Within r2SCAN, SrMgAg4 (F-43m) is found to have a volume per atom of 21.6 A^3/atom.
Within r2SCAN, Sc3Ag2Al (P4/mmm) is found to have an imaginary dielectric function ε2 (interband only) at 3 eV of 8.5 and an imaginary dielectric function ε2 (interband only) at 5 eV of 6.3.
Within r2SCAN, K2NaNpF6 (P21/c) is found to have a distance between the nearest sodium and fluorine atoms of 2.30 Å, a distance between the nearest neptunium and fluorine atoms of 2.30 Å and a distance between the nearest potassium and fluorine atoms of 2.63 Å.
HgNp2I6 (P-31m) was studied in r2SCAN+rVV10, where its Np-projected spin moment magnitude from a calculation with spin-orbit coupling equals 3.69 Bohr magnetons.
Rb4SrU3O12 (Im-3m) was studied in r2SCAN, where its U-site field-gradient asymmetry parameter equals 0.00.
Cs3HfF8 (I-42m) was studied in r2SCAN, where its formation energy equals -3.25 eV per atom.
Within r2SCAN, Ba2SrMoO6 (I4/m) is found to have a pressure derivative of the band gap of 12.2 meV/GPa, a computed ∂Eg/∂(ln V) of -1.37 eV, a computed change in the smallest direct energy gap per unit volumetric strain of -2.19 eV and a bulk modulus of elasticity of 112 GPa.
HoMn4Al8 (I4/mmm) was studied in r2SCAN, where its volume per atom equals 15.4 A^3/atom.
Ag3AmF7 (Cm) was studied in r2SCAN, where its average Bader charge of Ag equals 0.83 e, its average Bader charge of Am equals 2.62 e and its average Bader charge of F equals -0.73 e.
Within r2SCAN, CsH3F4 (R-3c) is found to have an effective hole mass parallel to the ab plane of 27 m_0 and a c-axis hole effective mass of 4.0 m_0.
Within r2SCAN, Sc3Au (Pnma) is found to have an imaginary dielectric function ε2 (interband only) at 3 eV of 12 and an imaginary dielectric function ε2 (interband only) at 5 eV of 3.8.
C16H14N2O (P21/m) was studied in r2SCAN+rVV10 shifted to the HSE06 gap, where its long-wavelength refractive index equals 1.82, its ε∞ equals 3.31, its index of refraction n for 589 nm light equals 1.90, its birefringence Δn at long wavelengths equals 0.257, its birefringence at 589 nm equals 0.312 and its direct optical absorption onset E_onset at 1 μm⁻¹ equals 2.42 eV.